DFT results

MgCu2In2 (Pmmn, no. 59) by r2SCAN -> mean Bader atomic volume of magnesium 6.4 Å³, mean Bader atomic volume of copper 19.0 Å³, mean Bader atomic volume of indium 23.8 Å³